Computed values

## cubic InAs(110)/orthorhombic LiC(011) junction
r²SCAN+rVV10 results
work of separation: 0.417 J/m2
shortest film–substrate distance: 2.36 Å
interface dipole potential: 1.88 eV

## tetragonal Zr3GeO8(001)/cubic MgS(100) junction
r²SCAN+rVV10 results
work of separation: 1.76 J/m2
shortest film–substrate distance: 1.97 Å
interface dipole potential: 0.754 eV

## orthorhombic Rb2P3(011)/cubic Ge(100) junction
r²SCAN+rVV10 results
work of separation: 1.12 J/m2
shortest film–substrate distance: 2.38 Å
interface dipole potential: -2.38 eV

## fcc Al(100)/orthorhombic AgCu2PS4(110) junction, fit 3
r²SCAN+rVV10 results
remark: this method failed a lab check: work of separation
work of separation: 0.796 J/m2

## orthorhombic ZrGe2(010)/cubic TiN(100) junction
r²SCAN+rVV10 results
work of separation: 1.71 J/m2
shortest film–substrate distance: 2.16 Å
work function difference (film minus the substrate): 0.891 eV

## pyroxene-type BiGaO3(001)/monoclinic AlNbO4(20-1) junction
r²SCAN+rVV10 results
work of separation: 0.817 J/m2
shortest film–substrate distance: 1.95 Å
interface dipole potential: 0.150 eV

## F-43m CdTe(110) on P-3m1 HfSe2(0001)
r²SCAN+rVV10 results
work of separation: 0.192 J/m2
shortest film–substrate distance: 3.64 Å
interface dipole potential: -0.0386 eV

## hexagonal ZnO(10-10)/tetragonal SnO2(110) junction
r²SCAN+rVV10 results
work of separation: 1.40 J/m2
shortest film–substrate distance: 1.87 Å
interface dipole potential: -1.29 eV

## hexagonal HfB2(0001)/orthorhombic Bi2TeO5(100) junction
r²SCAN+rVV10 results
remark: this method failed a lab check: work of separation
work of separation: 3.79 J/m2

## MoN(0001)–Rh(001) interface
r²SCAN+rVV10 results
work of separation: 3.94 J/m2
Wad (capped at 2γ_metal): 3.94 J/m2
contact angle: 73.8 °
equilibrium interface separation deq: 1.30 Å

## fcc Pt(111)/monoclinic Te2O5(001) junction
r²SCAN+rVV10 results
remark: this method failed a lab check: work of separation
work of separation: 1.09 J/m2

## cubic KMgF3(110)/tetragonal SnO2(100) junction
r²SCAN+rVV10 results
work of separation: 1.51 J/m2
shortest film–substrate distance: 2.07 Å
interface dipole potential: -1.14 eV

## fcc Au(111)/monoclinic YNbO4(010) junction
r²SCAN+rVV10 results
remark: this method failed a lab check: work of separation
work of separation: 0.518 J/m2

## Ru(0001) on YF3(111) (β-YF3 structure)
r²SCAN+rVV10 results
remark: this method failed a lab check: a work of adhesion's change between two substrates
work of separation: 0.780 J/m2
Wad (capped at 2γ_metal): 0.775 J/m2
contact angle: 140 °

## orthorhombic Cu2SnTe3(010)/cubic RbCaF3(110) junction, fit 4
r²SCAN+rVV10 results
remark: this method failed a lab check: work of separation
work of separation: 0.243 J/m2

## rhombohedral NaBiO3(0001)/hexagonal WSe2(0001) junction
r²SCAN+rVV10 results
work of separation: 0.340 J/m2
shortest film–substrate distance: 3.10 Å
interface dipole potential: -0.352 eV